r2SCAN with HSE06 band edges gives an As vacancy (VAs) in monoclinic As$_3$Be$_2$PSi$_2$ [No. 5] (Wyckoff position 4c at (0.25, 0.26, 0.77)) a number of unpaired electrons in the +1 charge state of 0.00, a number of unpaired electrons in the 0 charge state of 1 and a number of unpaired electrons in the -1 charge state of 0.00.
DD-RSH-CAM predicts that a Ta-on-Mg antisite defect (TaMg) in tetragonal MgTa$_2$O$_6$ (magnesium tantalate) [No. 136] (remark: further charges may be stable) has a (3+/2+) defect level above the top of the valence band of 4.49 eV, a (3+/2+) defect level below the bottom of the conduction band of 1.07 eV, a (2+/1+) defect level above the top of the valence band of 4.79 eV and a (2+/1+) defect level below the bottom of the conduction band of 0.76 eV.